Calculated properties

We ran DFT-PBEsol on Ag2MnTeO6 (R3) and found that its formation energy is -1.00 eV/atom.

When AgCo3Al4 (P4/mmm) is calculated with DFT-PBEsol, the density of states within about 0.2 eV of the Fermi level is 0.496 states/eV per atom, the shear modulus (Hill average) is 74.97 GPa, the Young's modulus (Hill average) is 194.3 GPa, the elastic constant C11 is 273.4 GPa, the elastic constant C12 is 95.07 GPa and the elastic constant C13 is 135.1 GPa.

When Ca6SO2F6 (P-31m) is calculated with rVV10, the shear modulus (Hill average) is 41.43 GPa, the Young's modulus (Hill average) is 106.5 GPa, the elastic constant C11 is 133.9 GPa, the elastic constant C12 is 60.60 GPa and the elastic constant C13 is 57.67 GPa.

When CrN (P63mc) is calculated with TPSS (remark: doubtful: it includes the strain energy of another functional's geometry), the energy relative to the P63/mmc structure is -0.53 meV/atom.

When La3Cu (Pnma) ((001)-plane biaxial strain: +0.75%) is calculated with DFT-PBEsol, the density of states within about 0.4 eV of the Fermi level is 1.309 states/eV per atom, the energy relative to the unstrained cell is 0.573 meV/atom and the mean in-plane stress, positive in tension is 0.435 GPa.

We ran HSE06+D3(BJ) on C2H6Cl5TaTe (Cmc21) (1 GPa) and found that its calculated smallest direct gap is 2.653 eV and its hole mass (harmonic mean over directions) is 1.450 m_e.

When MoPd4 (I4/m) ((001)-plane biaxial strain: +2%) is calculated with MACE-MPA-0 (machine-learned potential), the energy relative to the unstrained cell is 6.740 meV/atom and the mean in-plane stress, positive in tension is 3.373 GPa.

We ran MACE-MPA-0 (machine-learned potential) on Co4CuNiAl2 (Cmmm) and found that its formation energy is -0.20 eV/atom.

When NCl (Fm-3m) is calculated with r2SCAN+rVV10, the volume is 12.2 Å³/atom.

We ran HISS on HfTiNi2Ge4 (P4mm) and found that its density of states within about 0.2 eV of the Fermi level is 0.355 states/eV per atom, its shear modulus (Hill average) is 74.88 GPa, its Young's modulus (Hill average) is 190.6 GPa, its elastic constant C11 is 223.1 GPa, its elastic constant C12 is 96.61 GPa and its elastic constant C13 is 100.5 GPa.

When NaAg3HfS4 (P-43m) is calculated with MACE-MPA-0 (machine-learned potential), the longitudinal speed of sound in a polycrystal is 3.354 km/s, the transverse speed of sound in a polycrystal is 1.797 km/s and the elastic Debye temperature is 201.6 K.

When RhSnS (P21/c) is calculated with SCAN, the volume is 18.5 Å³/atom.